1. YZrCu2Ga2 (P-6m2), (11-20) surface, 4.2 Å film: DFT-PBEsol density of states within about 0.2 eV of the Fermi level 1.230 states/eV per atom
2. Hf2PbC (P63/mmc), (11-20) surface, 6.7 Å film: rev-vdW-DF2 density of states within about 0.2 eV of the Fermi level 0.610 states/eV per atom
3. TaNbMoMn intermetallic (P4mm): DFT-r2SCAN density of states within about 0.2 eV of the Fermi level 0.690 states/eV per atom, mean Fermi velocity 4.625 10⁵ m/s
4. Heusler SnPd2Sc (Fm-3m): DFT (LDA) density of states within about 0.2 eV of the Fermi level 0.502 states/eV per atom, mean Fermi velocity 4.848 10⁵ m/s